First-principles data

We ran HSE06 on YSe2 in P4/nmm and found that its D(E) averaged from about 0.2 eV below to about 0.2 eV above E$_F$ is 0.117 states/eV per atom. When Ag$_2$BaCuIn in #107 (+3% uniaxial strain parallel to [001]) is calculated with BEEF-vdW, the D(E) averaged from about 0.2 eV below to about 0.2 eV above E$_F$ is 0.544 states/eV per atom. We ran vdW-DF2 on GeRhSc in #189 (-1.6% uniaxial strain parallel to [11$\bar{2}$0]) and found that its D(E) averaged from about 0.2 eV below to about 0.2 eV above E$_F$ is 0.406 states/eV per atom. When FeGa$_2$Ti$_2$ in #127 (-1.5% (001) biaxial strain) is calculated with r2SCAN, the D(E) averaged from about 0.2 eV below to about 0.2 eV above E$_F$ is 0.562 states/eV per atom, the electron spin polarization in an energy window around E$_F$ is 7.24 % and the highest spin moment of any atom is 2.604 μ_B. We ran r2SCAN on NbTi2SiC4 in P3m1 and found that its D(E) averaged from about 0.2 eV below to about 0.2 eV above E$_F$ is 0.437 states/eV per atom. We ran HISS on Ge$_2$Sc in #63 (-2.4% (001) biaxial strain) and found that its D(E) averaged from about 0.2 eV below to about 0.2 eV above E$_F$ is 0.274 states/eV per atom, its energy difference ΔE with respect to the unstrained lattice is 11.79 meV per atom and its mean in-plane stress σ$_∥$ (positive = tensile) is -4.718 GPa. When Os$_4$Pd$_5$ in #139 is calculated with r2SCAN+rVV10, the D(E) averaged from about 0.2 eV below to about 0.2 eV above E$_F$ is 1.041 states/eV per atom. We ran PBEsol on Cu$_6$InSn in #187 (-0.75% (0001) biaxial strain) and found that its D(E) averaged from about 0.2 eV below to about 0.2 eV above E$_F$ is 0.302 states/eV per atom, its energy difference ΔE with respect to the unstrained lattice is 1.146 meV per atom and its mean in-plane stress σ$_∥$ (positive = tensile) is -1.472 GPa. We ran HISS on Hg$_4$PbTe$_5$ in #166 (remark: doubtful) and found that its D(E) averaged from about 0.2 eV below to about 0.2 eV above E$_F$ is 0.322 states/eV per atom. We ran PBEsol on F$_6$FeNb in #225 (pressure: 4.5 GPa) and found that its D(E) averaged from about 0.2 eV below to about 0.2 eV above E$_F$ is 0.547 states/eV per atom, its electron spin polarization in an energy window around E$_F$ is -100 % and its highest spin moment of any atom is 3.495 μ_B. We ran r2SCAN on AlNdSi$_2$ in #164 ((0001)-plane biaxial strain: +2.4%, cell clamped out of plane) (remark: doubtful: the cell isn't fully relaxed) and found that its D(E) averaged from about 0.2 eV below to about 0.2 eV above E$_F$ is 0.783 states/eV per atom, its electron spin polarization in an energy window around E$_F$ is 62.63 %, its highest spin moment of any atom is 2.990 μ_B and its mean in-plane stress σ$_∥$ (positive = tensile) is 4.303 GPa. We ran PBEsol on Co$_4$PdPt$_3$ in #8 and found that its D(E) averaged from about 0.2 eV below to about 0.2 eV above E$_F$ is 0.948 states/eV per atom, its electron spin polarization in an energy window around E$_F$ is -70.14 % and its highest spin moment of any atom is 1.903 μ_B.